Calculated properties

H-Ge(100) surface (2×1, 1 H on each dimer atom), etch step (*Ge)2(*GeH)Ge• + PF5(g) → (*Ge)2(*GeH)GeF + PF4(g) (the dangling bond taking F from PF5), 1.28 nm² cell; HSE06-D3(BJ)//r²SCAN+rVV10 (remark: not checked against measurements; a state is metallic, and so sensitive to the k-mesh; its electronic state is in doubt); binding energy of the reactant to the surface (negative if bound): -0.21 eV
α-cristobalite SiO2(101) surface with a single-silanol density of 4.9 nm⁻², reaction O-Mn(iPr-amd)* + HCOOH → O-Mn(O2CH)* + HiPr-amd (co-reactant's ligand exchange; following O-H* + Mn(iPr-amd)2 → O-Mn(iPr-amd)* + HiPr-amd; the grafted Mn is bonded to one O and one OH of the surface; iPr-amd = N,N'-diisopropylacetamidinato), 1.63 nm² cell; HSE06-D3(BJ)//r²SCAN+rVV10 (remark: not checked against measurements); binding energy before reaction (negative if bound): -0.67 eV; reaction energy from separated reactants to separated products: -0.03 eV; energy change from the separated reactants to the separated products, at the energetically preferred site found: -0.14 eV; product-complex energy relative to the separated reactants (products adsorbed, not yet desorbed): -1.68 eV; E_des (product): 1.65 eV